Calculated properties

A surface Ru atom (bonded to 9 Ru, and to 2 Si of the adsorbate; 0.1 Å above the adsorbate-free surface's top heavy atom) beside reacted Si2H6 (split into H2Si2 (on Ru) and 4 × H (on Ru)) on clean Ru(0001) surface (surface coverage 0.99 nm⁻²) was studied in r2SCAN+rVV10 (remark: other products may be lower), where its shortest bond length Ru-Ru equals 2.63 Å, its longest bond length Ru-Ru equals 2.81 Å, its shortest bond length Ru-Si (to the adsorbate) equals 2.34 Å and its longest bond length Ru-Si (to the adsorbate) equals 2.36 Å.